DFT results

gaseous YH(OMe)2⁺, doublet, rearranged, cation of: hydridodimethoxoyttrium by ωB97X-D3(BJ) -> zero point energy (ZPE) 2.596 eV
gaseous RuH2F, name: fluorodihydridoruthenium by ωB97X-D3(BJ) (remark: a species has a lower, rearranged form) -> zero point energy (ZPE) 0.431 eV
gaseous SiEt⁺, singlet, cation of: ethylsilicon by ωB97X-D3(BJ) -> zero point energy (ZPE) 1.724 eV, lowest vibrational frequency in the harmonic approximation 193 cm-1, ω_max (harmonic) 3215 cm-1
gaseous Si(SiMe3)Cl3⁺, doublet, cation of: trichloro(trimethylsilyl)silane by ωB97X-D3(BJ) -> zero point energy (ZPE) 3.192 eV
gaseous PtOBr2⁺, doublet, cation of: dibromooxoplatinum by ωB97X-D3(BJ) -> zero point energy (ZPE) 0.121 eV
gaseous GeCl3⁺, singlet, cation of: trichlorogermyl radical by ωB97X-D3(BJ) -> zero point energy (ZPE) 0.126 eV
gaseous MnH(CO)⁺, sextet, cation of: carbonylhydridomanganese by ωB97X-D3(BJ) -> zero point energy (ZPE) 0.319 eV, lowest vibrational frequency in the harmonic approximation 111 cm-1, ω_max (harmonic) 2362 cm-1
gaseous Ni(OMe)⁺, triplet, cation of: methoxonickel by ωB97X-D3(BJ) -> zero point energy (ZPE) 1.096 eV, lowest vibrational frequency in the harmonic approximation 89 cm-1, ω_max (harmonic) 3152 cm-1
gaseous VOBr3, name: tribromooxovanadium by ωB97X-D3(BJ) -> zero point energy (ZPE) 0.191 eV, lowest vibrational frequency in the harmonic approximation 82 cm-1, ω_max (harmonic) 1187 cm-1
gaseous AlCl2(AsH3)⁺, singlet, cation of: (arsine)dichloroaluminium by ωB97X-D3(BJ) -> zero point energy (ZPE) 0.793 eV, lowest vibrational frequency in the harmonic approximation 14 cm-1, ω_max (harmonic) 2403 cm-1
gaseous SnH2(NMe2)2, name: bis(dimethylamido)dihydridotin by ωB97X-D3(BJ) -> zero point energy (ZPE) 4.845 eV
gaseous ZnMe(nPr)⁺, doublet, cation of: methyl(propyl)zinc by ωB97X-D3(BJ) -> zero point energy (ZPE) 3.446 eV
gaseous SnCl2(NMe2), name: dichloro(dimethylamido)tin by ωB97X-D3(BJ) -> zero point energy (ZPE) 2.242 eV
gaseous SiMe2(SiH3)⁺, singlet, cation of: dimethyl(silyl)silicon by ωB97X-D3(BJ) -> zero point energy (ZPE) 2.671 eV
gaseous CuCl(NH2), name: amidochlorocopper by ωB97X-D3(BJ) -> zero point energy (ZPE) 0.696 eV, lowest vibrational frequency in the harmonic approximation 95 cm-1, ω_max (harmonic) 3631 cm-1
gaseous RhCp(CO)(N2)⁻, doublet, in loosely held pieces, anion of: carbonyl(cyclopentadienyl)(dinitrogen)rhodium by ωB97X-D3(BJ) -> zero point energy (ZPE) 2.624 eV
gaseous TeCl(OiPr)⁻, doublet, anion of: chloro(isopropoxo)tellurium by ωB97X-D3(BJ) -> zero point energy (ZPE) 2.668 eV
gaseous Hf(OMe)4(AsH3)⁻, doublet, rearranged, anion of: (arsine)tetramethoxohafnium by ωB97X-D3(BJ) -> zero point energy (ZPE) 5.070 eV
gaseous SF5Cl⁻, doublet, anion of: chloropentafluorosulfur by ωB97X-D3(BJ) -> zero point energy (ZPE) 0.401 eV, lowest vibrational frequency in the harmonic approximation 120 cm-1, ω_max (harmonic) 777 cm-1
gaseous Ga(SH), name: (sulfanyl)gallium by ωB97X-D3(BJ) -> zero point energy (ZPE) 0.222 eV
gaseous BH2(SiH3)⁻, doublet, anion of: (silyl)borane by ωB97X-D3(BJ) -> zero point energy (ZPE) 1.119 eV, lowest vibrational frequency in the harmonic approximation 92 cm-1, ω_max (harmonic) 2523 cm-1
gaseous BN⁺, quartet, cation of: boron mononitride by ωB97X-D3(BJ) -> zero point energy (ZPE) 0.071 eV, ω_harm 1137 cm-1
gaseous MnMe⁻, sextet, anion of: methylmanganese by ωB97X-D3(BJ) -> zero point energy (ZPE) 0.882 eV, lowest vibrational frequency in the harmonic approximation 332 cm-1, ω_max (harmonic) 3042 cm-1
gaseous Ge(NH2)3, name: triamidogermanium by ωB97X-D3(BJ) -> zero point energy (ZPE) 2.110 eV